Calculated properties

Compound; Case; Functional; Remark; Al-projected weight of the conduction-band edge [%]; Minority-spin CBM minus majority-spin CBM [eV]
4H-SiC (P63mc) with Al on 2.78% of the C sites (1.3×10²¹ cm⁻³); periodic array of neutral dopants, site beside 4 Si (quasi-cubic), at the undoped r2SCAN lattice, site symmetry 3m, no spin-orbit coupling; r2SCAN meta-GGA; "not checked against measurements; another form is close in energy, and other methods may prefer it"; 1.7; 0.029
3C-SiC (space group F-43m) with 1.56% of the C atoms replaced by Al (7.6×10²⁰ cm⁻³); periodic dopants in charge state q = 0, undoped lattice parameters from r2SCAN, w/o SOC; LAK on r2SCAN geometries; not checked against measurements; 1.4; 0.011